HSE06 gives Ge₆Si₁₁ (R3̄m, rhombohedral) a calculated energy band gap of 1.57 eV. r2SCAN predicts that indium(III) phosphate (InPO₄) (I4₁/a, tetragonal) has a crystal density of 5.72 g/cc and an atomisation energy per atom of 5.03 eV per atom. When InPO4 (Cmcm) is measured, the density is 4.9 g/cm³. the study of doping limits (r²SCAN+rVV10, against HSE06's band edges) predicts that KNaPtSiTe₄ (I4/mcm, tetragonal) has an n-type doping limit below the CBM of 1.38 eV. r2SCAN predicts that a neutral missing Zn atom in pyrite-type zinc disulfide (Zn-rich) has an E_form of 2.38 eV. r2SCAN gives Cu₅S₇Si₂ (Cc, monoclinic) a G of 35 GPa and a Young's modulus (Y) of 93 GPa. r2SCAN gives GaMnN₂ (Pna2₁, orthorhombic) a G of 56 GPa and a Young's modulus (Y) of 150 GPa. r²SCAN+rVV10 predicts that LiNbO3-type magnesium metastannate has an average volume per atom of 11.0 Å³/atom. r²SCAN+rVV10 gives In₇Li₃P₈ (I4̄m2, tetragonal) an average volume per atom of 22.8 Å³/atom. HSE06 gives LiMgCdGaO4 (Pc) a calculated direct gap Eg^dir of 3.81 eV. r2SCAN predicts that Ga₃IrRu₃Zn (R3̄m, rhombohedral) has a max. atomic moment of 0.37 μ_B, a magnetization of 0.13 T, a magnitude of the spin polarisation of the Fermi-level density of states of 36 % and a lowest energy among non-FM spin configurations, referenced to FM of 10 meV per magnetic atom. r2SCAN gives C₂Cl₂PZr₄ (P6₃/mmc, hexagonal) a formation energy of -1.52 eV per atom. r²SCAN+D4 predicts that lutetium(III) sulfide (Lu₂S₃) (C2/m, monoclinic) has a K0 of 37 GPa.